RPBE ΔSCF on r²SCAN+rVV10 geometries run on clean (111) surface of iridium, surface Ir atom (bonded to 9 Ir, and to N of the adsorbate; 0.2 Å above the adsorbate-free surface's top heavy atom; one of 2 alike) beside intact adsorbed HfCp(NMe2)3, θ = 0.98 nm⁻² (remark: its lab check passed, but had no case like this; partly dissociated, with a bond stretched by over 18%) finished: BE(Ir 4f7/2) relative to the Fermi edge with single-line experimental calibration = 60.67 eV, binding energy offset of the iridium 4f7/2 photoemission peak from the substrate's own peak = -0.14 eV